DFT results

a-HfO2 (6.7 F/nm²), surface Hf atom (bonded to 6 O, and to Cl of the adsorbate; 3.5 Å below the adsorbate-free surface's top heavy atom) beside reacted Si2Cl6 (split into Cl5FSi2 (with F from the slab, on Hf) and Cl (on Hf)), 0.84 nm⁻² coverage by r2SCAN+rVV10 (remark: one small patch, and a learned potential made the glass; the surface is metastable, as it has a lower form; other products may be lower) => minimum Hf–O bond length 2.04 Å, maximum bond distance r_max(Hf–O) 2.37 Å, Hf–Cl bond length to the adsorbate 2.58 Å